Simulation summary

Task: estimate the r²SCAN result for Mg3B2N4 in Pnna.
Answer: density 1.93 g cm⁻³, signed distance to the hull of all other phases (positive above) 41 meV per atom and E_coh 5.16 eV/atom

Task: estimate the r²SCAN result for CuTiTaO5 in P21, No. 4.
Answer: density 5.56 g cm⁻³ and E_coh 6.46 eV/atom

Task: estimate the r²SCAN result for Ba3Sc2N4 in C2/c, No. 15.
Answer: density 5.08 g cm⁻³ and E_coh 4.87 eV/atom

Task: estimate the r²SCAN+rVV10 result for MnRu2Se5 in Pca21.
Answer: density 7.51 g cm⁻³, signed distance to the hull of all other phases (positive above) 59 meV per atom and E_coh 4.38 eV/atom

Q: What does r²SCAN give for SrPrEuNbO6 in P-1, No. 2?
A: The density is 6.40 g cm⁻³ and the signed distance to the hull of all other phases (positive above) is 25 meV per atom.

Task: estimate the r²SCAN+U result for Ni3NbO6 in P-1, No. 2.
Answer: density 5.87 g cm⁻³ and signed distance to the hull of all other phases (positive above) 26 meV per atom

Q: What does r²SCAN give for Mg3Zn2O4 in R-3m (no spin)?
A: The density is 4.50 g cm⁻³, the E_coh is 4.33 eV/atom and the Fermi-level density of states is 0.129 per eV per atom.

Q: What does r²SCAN+rVV10 give for LaYMgO4 in Pnma, No. 62?
A: The density is 4.88 g cm⁻³, the signed distance to the hull of all other phases (positive above) is 81 meV per atom and the E_coh is 6.63 eV/atom.

Q: What does r²SCAN give for La3LuO6 in R-3, No. 148?
A: The density is 6.64 g cm⁻³, the signed distance to the hull of all other phases (positive above) is 9 meV per atom and the E_coh is 7.04 eV/atom.

Task: estimate the r²SCAN result for LiSc2O3 in Immm, No. 71.
Answer: density 3.91 g cm⁻³, signed distance to the hull of all other phases (positive above) 37 meV per atom, E_coh 6.23 eV/atom and Fermi-level density of states 0.25 per eV per atom

Task: estimate the r²SCAN+rVV10 result for black As.
Answer: density 5.29 g cm⁻³, signed distance to the hull of all other phases (positive above) -2 meV per atom, E_coh 3.06 eV/atom and Fermi-level density of states 0.01 per eV per atom
Experimentally, it has a density of 5.577 g/cm³ (arsenolamprite, calculated from X-ray cell). Experimentally, As (R-3m) has a cohesive energy of 72.3 kcal/mol, or 3.14 eV per atom.

Q: What does r²SCAN give for Zr3O3N2 in Cmcm?
A: The density is 5.06 g cm⁻³, the signed distance to the hull of all other phases (positive above) is 7 meV per atom and the E_coh is 7.30 eV/atom.